First-principles data

r²SCAN with HSE06 band edges predicts that Sr on Li's site in ferroelectric LiNbO3 (R3c) (with the pure elements as reservoirs) (remark: not checked against measurements) has a formation energy with Fermi level in mid gap of -1.67 eV and a most stable charge with Fermi level in mid gap of 1 e.

r²SCAN with HSE06 band edges predicts that S on P's site in InAl3P4 (P-43m) (an ordered alloy, with the pure elements as reservoirs) (remark: not checked against measurements) has a formation energy with Fermi level in mid gap of -0.60 eV and a most stable charge with Fermi level in mid gap of 1 e.